First-principles data

Mo [Im-3m], Rh randomly substituted for Mo, N_defects/N_sites = 3.0/100
functional: GGA-PBEsol
minimum Rh–Rh nearest-neighbor distance: 2.86 Å
d_min(Rh–Mo): 2.64 Å
minimum Mo–Mo nearest-neighbor distance: 2.61 Å

RuAl [Pm-3m], Rh randomly substituted for Ru, defect-to-lattice-site ratio 6.1:100, corresponding to 12% of the ruthenium positions
functional: GGA-PBEsol
minimum Rh–Rh nearest-neighbor distance: 2.95 Å
d_min(Rh–Ru): 2.96 Å
d_min(Rh–Al): 2.57 Å
minimum Ru–Ru nearest-neighbor distance: 2.96 Å
d_min(Ru–Al): 2.56 Å
minimum Al–Al nearest-neighbor distance: 2.93 Å